Simulation summary

With GLLB-SC, we obtain for a 2D slab of Sn<sub>3</sub>SSe<sub>5</sub> (both in-plane lattice constants changed by +1%) (remark: doubtful) an electron band mass of 0.35 m₀.
Calculations on CdZn3Te4 (space group Cm) with PBEsol yield an electron band mass of 0.08 m₀.
With PBE, we obtain for Zn<sub>2</sub>Ge<sub>2</sub>AsP<sub>3</sub> (space group C2, monoclinic) (under 3 GPa pressure) an electron band mass of 0.23 m₀.
Calculations on Ti<sub>2</sub>ZrGeO<sub>8</sub> (space group P2, monoclinic) with PBE yield an electron band mass of 1.10 m₀.